Simulation summary

According to r2SCAN, Ru2BaO6 (space group P-31m) has a Ba-projected mean phonon frequency of 88 1/cm, a Ru-projected mean phonon frequency of 254 1/cm and an O-projected mean phonon frequency of 427 1/cm.

At the r2SCAN + SOC level, electrons in ZnIn2Te4 (space group P-42m) (remark: The undoped crystal's own electrons and holes change the coefficient by 10 μV/K or more up to 10¹⁸ per cm³ at 900 K, and the second set's often at heavier doping and lower temperature too. Those values hang on the gap, and on giving electrons and holes the same relaxation time. r2SCAN usually makes a gap too narrow. HSE06 gives these bands a gap of 1.23 eV) shows an absolute Seebeck coefficient S(T = 300 K) at doping level N = 1e+18 cm⁻³ of -403 μV K⁻¹, an absolute Seebeck coefficient S(T = 300 K) at doping level N = 1e+19 cm⁻³ of -218 μV K⁻¹ and an absolute Seebeck coefficient S(T = 300 K) at doping level N = 1e+20 cm⁻³ of -79 μV K⁻¹.